First-principles data

monoclinic ZrO2 in P21/c, Ge on Zr's site next to Ta on Zr's site, charge +1, atom: O with 1 Ge at 1.93 Å, 1 Ta at 2.11 Å and 1 Zr at 2.22 Å, 1.9 Å from the defect by r²SCAN => net Bader charge on O in the ground state -1.28 e, change in O Bader charge relative to the perfect crystal 0.02 e
orthorhombic (Pca2_1) ZrO2(001) ferroelectric capacitor with Ti-terminated TiN(111) electrodes at zero bias, 8 cation planes thick, rock-salt TiN strained to fit the film, abrupt single-domain model, polarization counted from cubic fluorite, with 1/2 O removed for each outermost cation at its top interface, polarized away from the top interface by TASK on r²SCAN+rVV10 geometries (remark: not checked against measurements; a band edge is near the Fermi level in r2SCAN+rVV10, so carriers may spill into the film in the reference capacitor; electrons in the film probably pin an interface's barrier in the reference capacitor) => n-type Schottky barrier shift at the top interface with respect to the stoichiometric case 0.01 eV
α-cristobalite SiO2(101) with 4.9 single silanols per nm², reaction Ta-O-H* + AlMe3 → Ta-O-AlMe2* + CH4 (next cycle's ligand exchange; following O-H* + TaCl5 → O-TaCl4* + HCl and then O-TaCl4* + H2O → O-TaCl3(OH)* + HCl and then O-TaCl3(OH)* + H2O → O-TaCl2(OH)2* + HCl and then O-TaCl2(OH)2* + H2O → O-TaCl(OH)3* + HCl and then O-TaCl(OH)3* + H2O → O-Ta(OH)4* + HCl; the grafted Ta is bonded to one O and one OH of the surface), 1.63 nm² cell by transition-state theory on rev-vdW-DF2//r²SCAN+rVV10 (remark: r2SCAN+rVV10 missed its lab check on barriers) => log_10 k(100 °C) for barrier crossing by the adsorbed reactant (k in s⁻¹) 4.9, log_10 k(200 °C) for barrier crossing by the adsorbed reactant (k in s⁻¹) 6.8, log_10 k(300 °C) for barrier crossing by the adsorbed reactant (k in s⁻¹) 8.0, log_10 k(400 °C) for barrier crossing by the adsorbed reactant (k in s⁻¹) 8.9
gas-phase dissociative electron attachment e⁻ + SiMe3(tBu) → SiMe3 + tBu⁻ by CCSD(T)//ωB97X-D3(BJ) (remark: not checked against measurements) => Eth (thermochemical, 0 K) 3.61 eV
F/NH-terminated a-Si3N4 (4.3 F/nm², 4.3 NH/nm²), etch step (*N)2(*NH)SiF + COF2(g) → (*N)2SiF2 + *NH(COF) (COF2 breaking the Si-N back bond (to *NH)), central Si with r(Si–F) = 1.59 Å and r(Si–N) = 1.69, 1.80, 1.84 Å before reaction, scissile bond 1.69 Å, A_cell = 1.16 nm² by r²SCAN+rVV10 (remark: this method missed its lab check on barriers; its edge-sharing tetrahedra may be unusually reactive; one patch of a glass that a learned potential made; one site of one small amorphous model; the path runs on past a lower adduct; the surface is metastable, as it has a lower form) => Ea (from the adsorbed state) 1.81 eV, ΔE‡ measured from the separated reactants 1.38 eV, Ea,rev (from an intermediate) 1.01 eV, effective barrier (largest energy rise from an earlier to a later state along the pathway) 1.81 eV
interstitial C near the interface of SiO2 with the ±c faces of 4H-SiC, 4.5 Å inside the a-SiO2 layer, measured from interface 2 with the C-face (000-1) of 4H-SiC, charge +2: bonded to 1 O + 1 Si, charge -2: bonded to 1 O + 2 Si by TASK (remark: one site in one model; includes a wider rearrangement of the stack; its rebonding leaves an atom further out short of a bond; involves a charge that breaks a bond of the interface's own; not converged with the cell's size; the same calculation in HSE06 missed its lab check) => (0/-1) charge transition level above the VBM of 4H-SiC 2.48 eV
alpha-Al2O3 in R-3c, C on Al's site next to a vacancy of O, net spin 0 μB at charge +1 and 1 μB at charge 0, in a metastable form at charge +1 by HSE (remark: it has rearranged away from the named sites; one charge is never the lowest (negative U)) => (0/+) CTL above the VBM 3.98 eV, (0/+) CTL below the CBM 4.14 eV
amorphous In-Ga-Zn oxide (In:Ga:Zn = 3:2:1), O atom (bonded to 3 In and 1 Zn; 3.00 Å from the defect) at interstitial H (charge -1; as H on metal; nearest metals Ga at 1.6 Å, Zn at 1.8 Å, Ga at 2.9 Å, Ga at 3.2 Å and In at 3.4 Å) by r²SCAN (remark: such values missed their lab check; a learned potential made the glass; usually not the lowest form at this charge) => nuclear quadrupole coupling constant C_Q of ¹⁷O -2.17 MHz, quadrupolar asymmetry parameter ηQ 0.69